First-principles data

[DFT-r2SCAN] Ti3VMo [R3m, rhombohedral]: net spin moment = 0.00 Bohr magnetons per atom